DFT results

crystal & symmetry & system & functional & result \\
\hline
monoclinic Sr5Ca2 & No. 15 & - & r2SCAN & lattice constant a 18.76 Å; lattice constant b 7.221 Å; lattice constant c 10.93 Å; density 2.326 g/cm³; mean distance to the nearest neighbour 4.121 Å; β of the conventional cell 92.65 ° \\
trigonal dititanium nitride & No. 164 & O dopant on a N site (O_N), 1 of 9 replaced & r2SCAN & lattice constant a 2.988 Å; lattice constant c 4.775 Å; mean distance from the doped site to its 6 nearest neighbours 2.123 Å; change in volume per atom -0.260 % \\
tetragonal Ag5InSn2 & No. 139 & - & r2SCAN & lattice constant a 6.104 Å; lattice constant c 8.541 Å \\
monoclinic ordered GeS0.25Te0.75 & No. 8 & - & r2SCAN & lattice constant a 23.97 Å; lattice constant b 8.113 Å; lattice constant c 4.407 Å \\
TiAgIn & - & (11-20) film, about 9 Å thick & PBEsol & lattice constant a 5.835 Å; lattice constant b 8.035 Å; mean distance to the nearest neighbour 2.783 Å; height between the outermost atoms 7.423 Å \\
monoclinic ordered In0.875Al0.125As0.625Sb0.375 & No. 6 & Sn dopant on an As site (Sn_As) (site 1 of 5), 1 of 10 replaced & r2SCAN & lattice constant a 7.598 Å; lattice constant b 4.433 Å; lattice constant c 14.75 Å; mean distance from the doped site to its 4 nearest neighbours 2.774 Å; change in volume per atom 1.388 % \\
tetragonal Sr2Au4Al3Ge & No. 115 & - & r2SCAN & lattice constant a 4.496 Å; lattice constant c 10.52 Å \\
tetragonal InSb2O4Br & No. 123 & Se dopant on a Br site (Se_Br), 1 of 4 replaced & r2SCAN & lattice constant a 3.731 Å; lattice constant c 8.916 Å; mean distance from the doped site to its 20 nearest neighbours 3.531 Å; change in volume per atom -2.043 % \\